We ran r²SCAN+rVV10 shifted to the HSE06 gap on BrHgIO2Pb2 (#8) and found that its E_onset (direct absorption, α = 1/μm) is 3.36 eV, its calculated onset–gap separation (E_onset − E_gap) is 0.53 eV, its E_onset (direct absorption, α = 10/μm) is 3.75 eV, its direct contribution to the absorption coefficient at 589 nm is 0.00 per μm and its limiting efficiency of a 0.5-micrometre-thick solar cell based on the direct absorption spectrum is 1.7 %. When NbO6PbU (#163) is calculated with r²SCAN+U shifted to the HSE06 gap, the E_onset (direct absorption, α = 1/μm) is 4.08 eV, the calculated onset–gap separation (E_onset − E_gap) is 1.03 eV, the E_onset (direct absorption, α = 10/μm) is 4.59 eV, the direct contribution to the absorption coefficient at 589 nm is 0.00 per μm and the limiting efficiency of a 0.5-micrometre-thick solar cell based on the direct absorption spectrum is 0.6 %. When Cl4CoLi2 (#10) is calculated with r²SCAN+U shifted to the HSE06 gap, the E_onset (direct absorption, α = 1/μm) is 4.84 eV, the calculated onset–gap separation (E_onset − E_gap) is 0.50 eV, the E_onset (direct absorption, α = 10/μm) is 5.85 eV, the direct contribution to the absorption coefficient at 589 nm is 0.00 per μm and the limiting efficiency of a 0.5-micrometre-thick solar cell based on the direct absorption spectrum is 0.0 %. We ran r²SCAN shifted to the HSE06 gap + SOC on AlCl6KPb (#149) and found that its E_onset (direct absorption, α = 1/μm) is 4.47 eV, its calculated onset–gap separation (E_onset − E_gap) is 0.04 eV, its E_onset (direct absorption, α = 10/μm) is 4.53 eV, its direct contribution to the absorption coefficient at 589 nm is 0.00 per μm and its limiting efficiency of a 0.5-micrometre-thick solar cell based on the direct absorption spectrum is 0.0 %. When K3GdV2O8 (P21/m) is calculated with r²SCAN shifted to the HSE06 gap, the E_onset (direct absorption, α = 1/μm) is 5.30 eV, the calculated onset–gap separation (E_onset − E_gap) is 0.07 eV, the E_onset (direct absorption, α = 10/μm) is 5.42 eV, the direct contribution to the absorption coefficient at 589 nm is 0.00 per μm and the limiting efficiency of a 0.5-micrometre-thick solar cell based on the direct absorption spectrum is 0.0 %. We ran r²SCAN+U shifted to the HSE06 gap on BaC4Mn3O12 (#155) and found that its E_onset (direct absorption, α = 1/μm) is 5.41 eV, its calculated onset–gap separation (E_onset − E_gap) is 0.12 eV, its E_onset (direct absorption, α = 10/μm) is 6.01 eV, its direct contribution to the absorption coefficient at 589 nm is 0.00 per μm and its limiting efficiency of a 0.5-micrometre-thick solar cell based on the direct absorption spectrum is 0.0 %. When C12H11ClN2O8 (C2/c) is calculated with r²SCAN+rVV10 shifted to the HSE06 gap, the E_onset (direct absorption, α = 1/μm) is 4.81 eV, the calculated onset–gap separation (E_onset − E_gap) is 0.08 eV, the E_onset (direct absorption, α = 10/μm) is 5.49 eV, the direct contribution to the absorption coefficient at 589 nm is 0.00 per μm and the limiting efficiency of a 0.5-micrometre-thick solar cell based on the direct absorption spectrum is 0.0 %. When BiScUO6 (P-31c) is calculated with r²SCAN shifted to the HSE06 gap, the E_onset (direct absorption, α = 1/μm) is 3.34 eV, the calculated onset–gap separation (E_onset − E_gap) is 0.28 eV, the E_onset (direct absorption, α = 10/μm) is 4.01 eV, the direct contribution to the absorption coefficient at 589 nm is 0.00 per μm and the limiting efficiency of a 0.5-micrometre-thick solar cell based on the direct absorption spectrum is 1.9 %. When GaMgMoO4 (#74) is calculated with r²SCAN+U shifted to the HSE06 gap, the E_onset (direct absorption, α = 1/μm) is 3.34 eV, the calculated onset–gap separation (E_onset − E_gap) is 0.49 eV, the E_onset (direct absorption, α = 10/μm) is 4.06 eV, the direct contribution to the absorption coefficient at 589 nm is 0.00 per μm and the limiting efficiency of a 0.5-micrometre-thick solar cell based on the direct absorption spectrum is 1.9 %. When CeRbSe3Zn (#63) is calculated with r²SCAN+rVV10 shifted to the HSE06 gap, the E_onset (direct absorption, α = 1/μm) is 3.18 eV, the calculated onset–gap separation (E_onset − E_gap) is 0.14 eV, the E_onset (direct absorption, α = 10/μm) is 5.01 eV, the direct contribution to the absorption coefficient at 589 nm is 0.00 per μm and the limiting efficiency of a 0.5-micrometre-thick solar cell based on the direct absorption spectrum is 1.8 %. When BrI3Rb4 (#65) is calculated with r²SCAN shifted to the HSE06 gap + SOC, the E_onset (direct absorption, α = 1/μm) is 4.65 eV, the calculated onset–gap separation (E_onset − E_gap) is 0.06 eV, the E_onset (direct absorption, α = 10/μm) is 5.69 eV, the direct contribution to the absorption coefficient at 589 nm is 0.00 per μm and the limiting efficiency of a 0.5-micrometre-thick solar cell based on the direct absorption spectrum is 0.0 %. When CaCl4Mn (#10) is calculated with r²SCAN+U+rVV10 shifted to the HSE06 gap, the E_onset (direct absorption, α = 1/μm) is 5.66 eV, the calculated onset–gap separation (E_onset − E_gap) is 0.52 eV, the E_onset (direct absorption, α = 10/μm) is 6.66 eV, the direct contribution to the absorption coefficient at 589 nm is 0.00 per μm and the limiting efficiency of a 0.5-micrometre-thick solar cell based on the direct absorption spectrum is 0.0 %.